GGA-PBEsol predicts that CaMg2Hg6 (P-3m1, trigonal) has a density of 10.57 g/cm³, an energy above competing phases of 38 meV/atom and a states at Fermi level of 0.36 per eV per atom.